Computed values

optPBE-vdW run on Pt₂Co₄AlGa₅ (I4/mmm) finished: volume = 13 Å³ per atom
rSCAN run on PtMn (Pm3̄m) (remark: not the ground state) finished: net moment = 2.3 μB per atom
PET-OMAD-S (machine-learned potential) run on VMo₃ (Fm3̄m) finished: shear modulus (Hill average) = 82.58 GPa, Young's modulus (Hill average) = 222.3 GPa, highest zone-centre vibration of the computed cell = 258.3 cm⁻¹, energy of mixing from Mo and V in the Im-3m structure = -100.0 meV/atom, Poisson's ratio (Hill average) = 0.346, longitudinal speed of sound in a polycrystal = 6.054 km/s
DFT (r2SCAN) run on K₂CaSnO₄ (P2/m) finished: mean electron mass = 0.36 electron masses
hybrid DFT (HSE06) run on 1T-MnSe₂ (P3̄m1) finished: density of states within about 0.2 eV of the Fermi level = 0.239 states/eV per atom, spin polarisation near the Fermi level = 93.07 %, largest spin moment on one atom = 3.779 μB [experiment: MnSe2 (cubic, Pa-3): ordered moment 5 μB (for Mn, 4.2 K)]
hybrid DFT (HSE06) run on YAl₂ (P6/mmm), +2% biaxial strain in the (0001) plane (remark: without LO-TO splitting) finished: top optical phonon = 334 cm⁻¹
vdW-DF2 run on Ag₂HgSnS₄ (I4̄2m), -1% uniaxial strain along [001] finished: energy relative to the unstrained cell = 0.185 meV/atom, uniaxial stress, positive in tension = -0.195 GPa
DD-r²SCANH run on Al5P2As3 (I-4m2), at 6 GPa finished: calculated band gap = 2.3 eV
DFT-PBEsol run on ordered Mg₀.₈₇₅Cd₀.₁₂₅O (Pmmm) finished: energy of formation = -2.6 eV per atom
optPBE-vdW run on CaSiTeO₆ (P312) finished: lowest optical phonon at the zone centre (negative if imaginary) = 191.7 cm⁻¹
DFT-PBEsol run on TaAu (P4/mmm) finished: volume = 17 Å³ per atom
DFT (LDA) run on Ga5P2As2Sb (R3m) finished: volume = 22 Å³ per atom